Calculated properties

When the gas-phase reaction InMe2Et → InHMe2 + C2H4 is calculated with r2SCAN-D4//PBE0-D3(BJ) (remark: not checked against measurements), the enthalpy of activation at 298 K (one step) is 132.9 kJ mol⁻¹.
We ran ωB97M(2)//PBE0-D3(BJ) on the gas-phase reaction Pd(Me-amd)2 + H2O → Pd(OH)(Me-amd) + HMe-amd (Me-amd: N,N'-dimethylacetamidinato) (remark: not checked against measurements; the saddle lies below the separated products; the barrier from the reactants' complex may be much higher) and found that its one-step activation enthalpy at 298 K relative to the separated reactants is 41.5 kJ mol⁻¹.
When the gas-phase reaction AlCl2(OtBu) → AlCl2(OH) + Me2C=CH2 is calculated with ωB97M-V//PBE0-D3(BJ) (remark: not checked against measurements), the enthalpy of activation at 298 K (one step) is 232.4 kJ mol⁻¹, the Gibbs free energy of activation at 298 K and 1 bar (one step) is 229 kJ mol⁻¹, the Gibbs free energy of activation at 500 K and 1 bar (one step) is 227 kJ mol⁻¹ and the Gibbs free energy of activation at 700 K and 1 bar (one step) is 225 kJ mol⁻¹.
When the addition reaction OsO₄ + SiH₄ → OsO₂(SiH₃O)(OH) in the gas phase is calculated with PW6B95-D3(BJ)//ωB97X-D3(BJ) (remark: not checked against measurements), the 298 K activation enthalpy for the singlet channel measured from the separated-reactant asymptote is 61.9 kJ mol⁻¹.
When the vapor-phase conversion of MoOCl₄ and Si₂H₆ into MoH(O)Cl₃ and SiH₃SiH₂Cl by exchange of ligands is calculated with CCSD(T)//ωB97X-D3(BJ) (remark: not checked against measurements; part of the path wasn't followed, so the barrier may be higher; its basis overbinds saddles with such heavy atoms, so the barrier is probably too low), the 298 K activation enthalpy for the singlet channel measured from the separated-reactant asymptote is 67.6 kJ mol⁻¹.
We ran r2SCAN-D4//PBE0-D3(BJ) on the gas-phase reaction B(NEt2)3 → BH(NEt2)2 + EtN=CHMe (remark: not checked against measurements) and found that its enthalpy of activation at 298 K (one step) is 263.8 kJ mol⁻¹.
When the gas-phase reaction Mo(O)HBr3 → MoOBr2 + HBr is calculated with PBE0-D3(BJ)//ωB97M-V (remark: not checked against measurements; the products need a change of spin), the enthalpy of activation at 298 K (one step) is 78.2 kJ mol⁻¹.
We ran PBE0-D3(BJ)//ωB97X-D3(BJ) on the insertion SiH₂I₂(g) + SiCl₂(g) → SiHCl₂SiHI₂(g) (remark: the same calculation in ωB97M-V missed its lab check on activation energies) and found that its 298 K activation enthalpy for the singlet channel measured from the separated-reactant asymptote is 36.4 kJ mol⁻¹.